DFT results

r2SCAN+rVV10 predicts that monoclinic P21/c Hf0.5Zr0.5O2 (Hf16Zr16O64 SQS supercell, one configuration, matched to the polar phase's (001) plane at +3% biaxial strain, own lowest-energy orientation) (remark: not checked against measurements) has a shortest edge of the pseudocubic cell of 5.094 Å, a middle edge of the pseudocubic cell of 5.191 Å and a longest edge of the pseudocubic cell of 5.408 Å.
r2SCAN+rVV10 gives H2S adsorbed on AlN(0001), with three F for every four top Al atoms (coverage 1.00 per nm², intact) (remark: the slab has an unscreened polarization field; a bond of the surface opens) a net Bader charge on the adsorbate of 0.07 e and a vacuum level shift on adsorption of 0.43 eV.
HSE06 predicts that Ni on C's site in C [Fd-3m] (net spin 3 μB at charge -1 and 2 μB at charge -2) has a transition level above valence band (-1/-2) of 4.68 eV and a transition level below conduction band (-1/-2) of 0.61 eV.
HISS predicts that the H-N pair (H_i–N_i) in monoclinic HfO2 [P21/c] (overall spin moment 0 μB when the defect charge is +2, 1 μB when it is +1, metastable arrangement when it is +2) (remark: one charge is never the lowest (negative U)) has a mass-weighted displacement ΔQ between the charge states (+2/+1) of 7.09 amu^½ Å and a largest displacement of an atom between the charge states (+2/+1) of 1.36 Å.
PBEsol ΔSCF on r2SCAN geometries gives Bi on Si's site next to Ge on Si's site in diamond cubic Si [Fd-3m] (charge +1, atom: Si with 3 Si at 2.34 Å and 1 Bi at 2.62 Å, 2.6 Å from the defect) (remark: such values missed their lab check; one k-point can split like atoms by about 0.3 eV; the frozen core may make Si's shifts 10 to 20% too large) a core-level Si 2p binding-energy shift (relative to the perfect crystal) of 0.46 eV.
r²SCAN gives substitutional Mg on the Ta site (Mg_Ta) in LiNbO3-type LiTaO3 (remark: this charge state isn't settled) a Bader charge of the Mg atom (defect charge +3) of 1.76 e, a Bader charge of the Mg atom (defect charge +1) of 1.76 e, a Bader charge of the Mg atom (defect charge 0) of 1.76 e and a Bader charge of the Mg atom (defect charge -3) of 1.76 e.
GGA-PBEsol predicts that a substitutional Ge impurity (Ge_W) in bcc W (remark: this method missed its lab check) has a change in formation energy at a hydrostatic volume change of -1.5% of -46 meV, a change in formation energy at a hydrostatic volume change of +1.5% of 37 meV, a change in formation energy at -2% biaxial strain in the (110) plane of -114 meV, a change in formation energy at +2% biaxial strain in the (110) plane of 18 meV, a change in formation energy at -1% strain under uniaxial stress along [100] of -23 meV and a change in formation energy at +1% strain under uniaxial stress along [100] of 2 meV.
transition-state theory on r2SCAN+rVV10 gives the reaction Si-O + HBr → Si-Br + H-O of one molecule with one Si-O bond in Si27C18O45H54 model of porous organosilicate glass (SiCOH) with two methyls for every three silicon atoms (at one Si–O–Si linkage of 128°, 1.64 Å breaking bond selected for a low-energy saddle point, target Si bonded to 3 O and 1 C, leaving O to 2 Si) (remark: not checked against measurements; the glass is a bond-switching model; may be several orders of magnitude too high; rough, as the saddle's unstable mode wasn't resolved; no tunnelling or back reaction) a log10 of the rate constant in s⁻¹ (once the molecule is beside the bond, 25 °C) of -7.6 and a log10 of the rate per bond in s⁻¹ (in equilibrium with the gas at 1 bar, 25 °C) of -9.5.
r²SCAN predicts that an added Ag atom in a-SiO2 (averaged over the lowest-energy site in each cell) (remark: not checked against measurements; a learned potential made the glass; an electronic state is unsure; inside a band) has a transition level above valence band (+2/+1) of -0.88 eV.
optB88-vdW//rev-vdW-DF2 predicts that CHCC/ε-TaN(10-11) (N-terminated surface) (remark: the same calculation in rev-vdW-DF2 missed its lab check) has a formation energy (against CH4(g) and H2(g)) of 3.26 eV.
ωB97M-V/SMD//B3LYP-D4 predicts that the Si–N bond-breaking step in wet etching of silicon nitride by aqueous F⁻ (SiH-NH at one corner of a Si4(NH)6 cage cluster, H at the others) (3 extra explicit H2O, [etchant] = 1 M, associative pathway) (remark: this method missed its lab check; in ωB97M-V/SMD it lies below a neighboring minimum, so is no barrier from that side) has a Gibbs energy of the third transition state relative to the separated reactants (Si-N breaks, 25 °C) of 31.1 kJ/mol.
transition-state theory on r2SCAN+rVV10 predicts that MoCl5 adsorbed on a full inhibitor layer of benzoic acid (bound by PhCOOH + NH2* → C7H5O2* + NH3; 4.3 per nm²), less one molecule per cell, on amorphous Si3N4 with surface densities of 4.3 NH2 and 4.3 NH per nm² (1.16 nm² surface unit cell) (remark: not checked against measurements; one patch of a glass that a learned potential made; the slab has a lower form; with estimated vibrations) has a Arrhenius activation energy of molecular desorption (400 °C) of 0.54 eV, a log10 of the prefactor of molecular desorption in s⁻¹ (400 °C) of 16.5, a log10 of the rate constant of molecular desorption in s⁻¹ (250 °C) of 11.3 and a log10 of the rate constant of molecular desorption in s⁻¹ (400 °C) of 12.5.
r²SCAN gives bcc Mo bicrystal containing interstitial H at an asymmetric Σ75 boundary, (3 -4 0)∥(2 -11 10), misoriented by 52.2° (number 107 of 210 candidate sites, most stable first, ranked by a machine-learned force field, solute areal density 0.67 nm⁻²) (remark: not checked against measurements) a segregation energy from its most stable site in bulk Mo (negative if bound) of -0.21 eV.
B3LYP-D4/C-PCM predicts that the first transition state in the aqueous cleavage of the Y-O bond of Y(OH)2(H2O)-OSi(OH)3 (a cluster model of a silicate of Y) by H2O2 (keeping its O-O bond) (3 further explicit waters, etchant at 1 mol/L, a path on which the metal first binds the new group; at this point: Y-O forms) has a Y-O distance (bond to the leaving group) of 2.198 Å, a magnitude of the imaginary frequency of 107 cm-1, a Y-O distance (forming bond) of 3.130 Å and an angle between the forming bond and the bond to the leaving group of 88 degrees.
B3LYP-D4/C-PCM predicts that the third transition state in the aqueous cleavage of the Si-N bond of Si(NH2)3-NHSi(NH2)3 (a cluster model of silicon nitride) by F⁻ (3 further explicit waters, etchant at 1 mol/L, associative path; at this point: Si-N breaks) has a Si-N distance (bond to the leaving group) of 2.793 Å and a magnitude of the imaginary frequency of 74 cm-1.
r2SCAN+rVV10 on r2SCAN geometries gives an added Li atom in a-GeO2 (midgap Fermi level) (remark: not checked against measurements; a learned potential made the glass) a most stable charge state of 1 e.